Simulation summary

With r2SCAN, we obtain for monoclinic Ba4Cu5Ag [P2_1/m, #11] a B0 of 23 GPa.